{"formula": "C2CsCu", "sg": "P4_2/mmc, No. 131", "xc": "r2SCAN", "static dielectric constant ε_0": 6.8}
{"formula": "monoclinic Ga2S3", "sg": "Cc, No. 9", "expt.": "Ga2S3 (γ, F-43m): static permittivity 7.5 (298 K, infrared reflectivity)", "xc": "r2SCAN", "static dielectric constant ε_0": 9.3}
{"formula": "CaMgO4Si olivine", "xc": "r2SCAN", "static dielectric constant ε_0": 7.3}
{"formula": "C2K2Pd", "sg": "P-3m1, No. 164", "xc": "r2SCAN", "static dielectric constant ε_0": 10.0}
{"formula": "C12H22CaO14", "sg": "C2, No. 5", "xc": "r²SCAN and r²SCAN+rVV10", "static dielectric constant ε_0": 3.9}
{"formula": "O9P2U2", "sg": "Cmce, No. 64", "xc": "r²SCAN+U and HSE06", "static dielectric constant ε_0": 9.3}
{"formula": "orthorhombic KCdF3", "sg": "Pnma", "xc": "r2SCAN", "static dielectric constant ε_0": 8.2}
{"formula": "ordered Hg0.5Cd0.5Te", "sg": "Pmn2_1, No. 31", "xc": "r²SCAN and r²SCAN+rVV10", "static dielectric constant ε_0": 14.9}
{"formula": "O7Si2Y2", "sg": "P2_1/m, No. 11", "xc": "r2SCAN", "static dielectric constant ε_0": 12.3}
{"formula": "Mg2N3Ta", "sg": "C2/c, No. 15", "xc": "r2SCAN", "static dielectric constant ε_0": 21.9}
{"formula": "Al2GeTe4", "sg": "I-4, No. 82", "xc": "r²SCAN and r²SCAN+rVV10", "static dielectric constant ε_0": 12.7}
{"formula": "kotoite-type B2Cd3O6", "xc": "r2SCAN", "static dielectric constant ε_0": 9.5}